Simulation summary

When the gas-phase ligand exchange Rh(hfac)(CO)2 + SiH2I2 → RhI(CO)2 + SiH2IOC(CF3)(CHC(CF3)(O)) (hfac: hexafluoroacetylacetonate) is calculated with transition-state theory with Eckart tunneling on ωB97M-V//ωB97X-D3(BJ) (remark: not checked against measurements), the log10 per-collision reaction probability (HPL, 100 °C) is -16.1, the log10 per-collision reaction probability (HPL, 200 °C) is -14.1, the log10 per-collision reaction probability (HPL, 300 °C) is -12.8 and the log10 per-collision reaction probability (HPL, 400 °C) is -11.9.